First-principles data

HSE06 (VASP, on relaxed structures, arrangements: 3) predicts that Ge moving between two O atoms bonded to the same Si⁴⁺ at the Si(001)/SiO2 interface (model A, around site 16, with Si–O–Si angles of 140° and 162°) has a final-state energy relative to the initial state of the hop of 1.11 eV.